Relaxed structures from a DFT study of an SnS-type monolayer of PbGeTe2 (Ge and Te above, Pb and Te below)

They can include metastable forms, forms that only their symmetry keeps from distorting, and reference structures, such as a clean host or a free molecule. Many lattices were held, and may come from another functional.

A free-standing sheet (1 Ge, 1 Pb and 2 Te atoms), relaxed in r2SCAN+rVV10 with the lattice free:
4
Lattice="4.6829 0 0 0 4.3773 0 0 0 18" pbc="T T F"
Te 0.133 0 7.499
Pb 2.625 2.189 7.555
Ge 0.455 0 10.224
Te 2.283 2.189 10.503

A free-standing sheet (1 Ge, 1 Pb and 2 Te atoms), relaxed in r2SCAN+rVV10:
4
Lattice="4.6829 0 0 0 4.3773 0 0 0 18" pbc="T T F"
Te 0.203 0 7.482
Pb 2.545 2.189 7.584
Ge 0.203 0 10.189
Te 2.545 2.189 10.522

A free-standing sheet (1 Ge, 1 Pb and 2 Te atoms), relaxed in r2SCAN+rVV10:
4
Lattice="4.6829 0 0 0 4.3773 0 0 0 18" pbc="T T F"
Te 0.133 0 7.496
Pb 2.624 2.189 7.555
Ge 0.455 0 10.222
Te 2.284 2.189 10.503

A free-standing sheet (1 Ge, 1 Pb and 2 Te atoms), relaxed in r2SCAN+rVV10:
4
Lattice="4.6829 0 0 0 4.3773 0 0 0 18" pbc="T T F"
Te 1.146 0 7.157
Pb 2.952 2.189 8.267
Ge 0.049 0 9.703
Te 1.35 2.189 10.873

A free-standing sheet (1 Ge, 1 Pb and 2 Te atoms), relaxed in r2SCAN+rVV10 with the lattice free:
4
Lattice="4.4607 0 0 0 4.4607 0 0 0 18" pbc="T T F"
Te 0.194 0 7.457
Pb 2.424 2.23 7.596
Ge 0.194 0 10.18
Te 2.424 2.23 10.544

A free-standing sheet (1 Ge, 1 Pb and 2 Te atoms), relaxed in r2SCAN+rVV10 with the lattice free:
4
Lattice="4.5061 0.0353 0 0.0353 4.5061 0 0 0 18" pbc="T T F"
Te 0.195 4.471 7.478
Pb 2.5 2.306 7.571
Ge 0.353 0.158 10.204
Te 2.312 2.118 10.523

A free-standing sheet (1 Ge, 1 Pb and 2 Te atoms), relaxed in r2SCAN+rVV10:
4
Lattice="4.6829 0 0 0 4.3773 0 0 0 18" pbc="T T F"
Te 0.203 4.333 7.487
Pb 2.545 2.222 7.572
Ge 0.203 0.22 10.202
Te 2.545 1.98 10.515

A free-standing sheet (1 Ge, 1 Pb and 2 Te atoms), relaxed in r2SCAN+rVV10 while held at one point of the path of reversal:
4
Lattice="4.6829 0 0 0 4.3773 0 0 0 18" pbc="T T F"
Te 0.161 0 7.494
Pb 2.512 2.189 7.563
Ge 0.383 0 10.209
Te 2.441 2.189 10.511

A free-standing sheet (1 Ge, 1 Pb and 2 Te atoms), relaxed in r2SCAN+rVV10 while held at one point of the path of reversal:
4
Lattice="4.6829 0 0 0 4.3773 0 0 0 18" pbc="T T F"
Te 0.165 0.028 7.511
Pb 2.547 2.169 7.581
Ge 0.357 4.244 10.229
Te 2.427 2.313 10.529

A free-standing sheet (1 Ge, 1 Pb and 2 Te atoms), relaxed in r2SCAN+rVV10:
4
Lattice="4.6829 0 0 0 4.3773 0 0 0 18" pbc="T T F"
Te 0.274 0 7.498
Pb 2.465 2.189 7.553
Ge 4.635 0 10.223
Te 2.806 2.189 10.502

A free-standing sheet (1 Ge, 1 Pb and 2 Te atoms), relaxed in r2SCAN with the lattice free:
4
Lattice="4.7497 0 0 0 4.3861 0 0 0 18" pbc="T T F"
Te 0.124 0 7.568
Pb 2.686 2.193 7.598
Ge 0.471 0 10.291
Te 2.294 2.193 10.544

A free-standing sheet (1 Ge, 1 Pb and 2 Te atoms), relaxed in r2SCAN:
4
Lattice="4.7497 0 0 0 4.3861 0 0 0 18" pbc="T T F"
Te 0.206 0 7.49
Pb 2.581 2.193 7.579
Ge 0.206 0 10.192
Te 2.581 2.193 10.516

A free-standing sheet (1 Ge, 1 Pb and 2 Te atoms), relaxed in r2SCAN:
4
Lattice="4.7497 0 0 0 4.3861 0 0 0 18" pbc="T T F"
Te 0.123 0 7.511
Pb 2.686 2.193 7.543
Ge 0.472 0 10.235
Te 2.294 2.193 10.489

A free-standing sheet (1 Ge, 1 Pb and 2 Te atoms), relaxed in r2SCAN:
4
Lattice="4.7497 0 0 0 4.3861 0 0 0 18" pbc="T T F"
Te 1.181 0 7.158
Pb 2.978 2.193 8.282
Ge 0.062 0 9.688
Te 1.354 2.193 10.871

A free-standing sheet (1 Ge, 1 Pb and 2 Te atoms), relaxed in r2SCAN with the lattice free:
4
Lattice="4.4832 0 0 0 4.4832 0 0 0 18" pbc="T T F"
Te 0.195 0 7.463
Pb 2.436 2.242 7.59
Ge 0.195 0 10.184
Te 2.436 2.242 10.54

A free-standing sheet (1 Ge, 1 Pb and 2 Te atoms), relaxed in r2SCAN with the lattice free:
4
Lattice="4.5354 0.041 0 0.041 4.5354 0 0 0 18" pbc="T T F"
Te 0.198 4.498 7.486
Pb 2.528 2.332 7.564
Ge 0.361 0.166 10.211
Te 2.318 2.123 10.516

A free-standing sheet (1 Ge, 1 Pb and 2 Te atoms), relaxed in r2SCAN:
4
Lattice="4.7497 0 0 0 4.3861 0 0 0 18" pbc="T T F"
Te 0.206 4.34 7.496
Pb 2.581 2.234 7.567
Ge 0.206 0.232 10.207
Te 2.581 1.966 10.507

A free-standing sheet (1 Ge, 1 Pb and 2 Te atoms), relaxed in r2SCAN while held at one point of the path of reversal:
4
Lattice="4.7497 0 0 0 4.3861 0 0 0 18" pbc="T T F"
Te 0.169 0 7.506
Pb 2.489 2.193 7.552
Ge 0.418 0 10.219
Te 2.499 2.193 10.5

A free-standing sheet (1 Ge, 1 Pb and 2 Te atoms), relaxed in r2SCAN while held at one point of the path of reversal:
4
Lattice="4.7497 0 0 0 4.3861 0 0 0 18" pbc="T T F"
Te 0.17 0.03 7.519
Pb 2.569 2.163 7.575
Ge 0.36 4.23 10.234
Te 2.475 2.349 10.521

A free-standing sheet (1 Ge, 1 Pb and 2 Te atoms), relaxed in r2SCAN:
4
Lattice="4.7497 0 0 0 4.3861 0 0 0 18" pbc="T T F"
Te 0.289 0 7.512
Pb 2.476 2.193 7.542
Ge 4.691 0 10.235
Te 2.869 2.193 10.488

A free-standing sheet (1 Ge, 1 Pb and 2 Te atoms), relaxed in PBEsol with the lattice free:
4
Lattice="4.5315 0 0 0 4.3682 0 0 0 18" pbc="T T F"
Te 0.147 0 7.509
Pb 2.494 2.184 7.655
Ge 0.407 0 10.24
Te 2.272 2.184 10.596

A free-standing sheet (1 Ge, 1 Pb and 2 Te atoms), relaxed in PBEsol:
4
Lattice="4.5315 0 0 0 4.3682 0 0 0 18" pbc="T T F"
Te 0.197 0 7.453
Pb 2.463 2.184 7.617
Ge 0.197 0 10.171
Te 2.463 2.184 10.549

A free-standing sheet (1 Ge, 1 Pb and 2 Te atoms), relaxed in PBEsol:
4
Lattice="4.5315 0 0 0 4.3682 0 0 0 18" pbc="T T F"
Te 0.147 0 7.458
Pb 2.494 2.184 7.602
Ge 0.406 0 10.188
Te 2.272 2.184 10.543

A free-standing sheet (1 Ge, 1 Pb and 2 Te atoms), relaxed in PBEsol:
4
Lattice="4.5315 0 0 0 4.3682 0 0 0 18" pbc="T T F"
Te 1.067 0 7.163
Pb 2.886 2.184 8.225
Ge 0.016 0 9.748
Te 1.351 2.184 10.864

A free-standing sheet (1 Ge, 1 Pb and 2 Te atoms), relaxed in PBEsol with the lattice free:
4
Lattice="4.4099 0 0 0 4.4099 0 0 0 18" pbc="T T F"
Te 0.192 0 7.434
Pb 2.396 2.205 7.628
Ge 0.192 0 10.163
Te 2.396 2.205 10.564

A free-standing sheet (1 Ge, 1 Pb and 2 Te atoms), relaxed in PBEsol with the lattice free:
4
Lattice="4.4405 0.0252 0 0.0252 4.4405 0 0 0 18" pbc="T T F"
Te 0.188 4.412 7.451
Pb 2.443 2.251 7.608
Ge 0.324 0.132 10.182
Te 2.307 2.115 10.549

A free-standing sheet (1 Ge, 1 Pb and 2 Te atoms), relaxed in PBEsol:
4
Lattice="4.5315 0 0 0 4.3682 0 0 0 18" pbc="T T F"
Te 0.197 4.329 7.456
Pb 2.463 2.202 7.608
Ge 0.197 0.182 10.181
Te 2.463 2.023 10.545

A free-standing sheet (1 Ge, 1 Pb and 2 Te atoms), relaxed in PBEsol while held at one point of the path of reversal:
4
Lattice="4.5315 0 0 0 4.3682 0 0 0 18" pbc="T T F"
Te 0.16 0 7.478
Pb 2.482 2.184 7.626
Ge 0.359 0 10.205
Te 2.318 2.184 10.563

A free-standing sheet (1 Ge, 1 Pb and 2 Te atoms), relaxed in PBEsol:
4
Lattice="4.5315 0 0 0 4.3682 0 0 0 18" pbc="T T F"
Te 0.247 0 7.457
Pb 2.431 2.184 7.603
Ge 4.518 0 10.187
Te 2.654 2.184 10.543

A free-standing sheet (1 Ge, 1 Pb and 2 Te atoms), relaxed in LDA with the lattice free:
4
Lattice="4.4807 0 0 0 4.3359 0 0 0 18" pbc="T T F"
Te 0.143 0 7.523
Pb 2.464 2.168 7.658
Ge 0.395 0 10.237
Te 2.258 2.168 10.583

A free-standing sheet (1 Ge, 1 Pb and 2 Te atoms), relaxed in LDA:
4
Lattice="4.4807 0 0 0 4.3359 0 0 0 18" pbc="T T F"
Te 0.195 0 7.465
Pb 2.435 2.168 7.619
Ge 0.195 0 10.169
Te 2.435 2.168 10.536

A free-standing sheet (1 Ge, 1 Pb and 2 Te atoms), relaxed in LDA:
4
Lattice="4.4807 0 0 0 4.3359 0 0 0 18" pbc="T T F"
Te 0.144 0 7.47
Pb 2.465 2.168 7.605
Ge 0.394 0 10.184
Te 2.257 2.168 10.53

A free-standing sheet (1 Ge, 1 Pb and 2 Te atoms), relaxed in LDA:
4
Lattice="4.4807 0 0 0 4.3359 0 0 0 18" pbc="T T F"
Te 1.052 0 7.181
Pb 2.868 2.168 8.222
Ge 4.479 0 9.751
Te 1.341 2.168 10.846

A free-standing sheet (1 Ge, 1 Pb and 2 Te atoms), relaxed in LDA with the lattice free:
4
Lattice="4.3733 0 0 0 4.3733 0 0 0 18" pbc="T T F"
Te 0.19 0 7.448
Pb 2.377 2.187 7.629
Ge 0.19 0 10.162
Te 2.377 2.187 10.55

A free-standing sheet (1 Ge, 1 Pb and 2 Te atoms), relaxed in LDA with the lattice free:
4
Lattice="4.3998 0.0218 0 0.0218 4.3998 0 0 0 18" pbc="T T F"
Te 0.182 4.37 7.464
Pb 2.418 2.228 7.61
Ge 0.316 0.126 10.179
Te 2.292 2.102 10.535

A free-standing sheet (1 Ge, 1 Pb and 2 Te atoms), relaxed in LDA:
4
Lattice="4.4807 0 0 0 4.3359 0 0 0 18" pbc="T T F"
Te 0.195 4.294 7.469
Pb 2.435 2.185 7.609
Ge 0.195 0.174 10.179
Te 2.435 2.018 10.532

A free-standing sheet (1 Ge, 1 Pb and 2 Te atoms), relaxed in LDA while held at one point of the path of reversal:
4
Lattice="4.4807 0 0 0 4.3359 0 0 0 18" pbc="T T F"
Te 0.156 0 7.49
Pb 2.457 2.168 7.628
Ge 0.353 0.001 10.202
Te 2.293 2.168 10.551

A free-standing sheet (1 Ge, 1 Pb and 2 Te atoms), relaxed in LDA:
4
Lattice="4.4807 0 0 0 4.3359 0 0 0 18" pbc="T T F"
Te 0.246 0 7.47
Pb 2.406 2.168 7.605
Ge 4.475 0 10.184
Te 2.612 2.168 10.53

A free-standing sheet (4 Ge, 4 Pb and 8 Te atoms), loosely relaxed in r2SCAN+rVV10:
16
Lattice="9.3657 0 0 0 8.7546 0 0 0 18" pbc="T T F"
Te 0.186 4.139 7.463
Te 4.925 4.123 7.507
Te 0.242 8.501 7.507
Te 4.869 8.516 7.464
Pb 7.362 1.929 7.586
Pb 2.596 2.049 7.567
Pb 2.679 6.307 7.586
Pb 7.279 6.426 7.567
Ge 4.861 0.056 10.202
Ge 5.309 4.157 10.242
Ge 0.178 4.434 10.202
Ge 0.626 8.535 10.242
Te 2.629 1.766 10.519
Te 6.936 1.917 10.537
Te 7.312 6.143 10.519
Te 2.254 6.294 10.537

A free-standing sheet (4 Ge, 4 Pb and 8 Te atoms), loosely relaxed in r2SCAN+rVV10:
16
Lattice="9.3657 0 0 0 8.7546 0 0 0 18" pbc="T T F"
Te 4.769 0.028 7.46
Te 0.086 0.131 7.459
Te 0.086 4.406 7.46
Te 4.769 4.508 7.459
Pb 2.53 2.268 7.592
Pb 7.007 2.268 7.592
Pb 2.324 6.646 7.592
Pb 7.213 6.645 7.592
Ge 0.086 0.392 10.194
Ge 0.086 4.146 10.194
Ge 4.768 4.77 10.194
Ge 4.769 8.524 10.195
Te 2.181 2.269 10.537
Te 7.357 2.269 10.538
Te 2.674 6.646 10.538
Te 6.863 6.647 10.538
